Calculated properties

Crystal & Space group & System & Functional & Remark & Result \\
\hline
monoclinic AgCd2GaS2Se2 & Pm & neutral V_S (next to 2 Cd and 2 Ga), 32-atom host supercell, chemical potentials taken from the elemental phases & SevenNet-0 (machine-learned potential) & - & defect formation energy 2.54 eV \\
orthorhombic Li2SiO3 & Cmc21 & neutral H_i, 36-atom host supercell, chemical potentials taken from the elemental phases & LAK & doubtful: it includes the strain energy of another functional's geometry & defect formation energy 4.51 eV \\
triclinic KAgReBr5Cl & P1 & - & MACE-MPA-0 (machine-learned potential) & - & K_0 11 GPa \\
Co3B & Pnma & (100) surface, 12.7 Å film & DFT (r2SCAN) & - & work function Φ 4.51 eV \\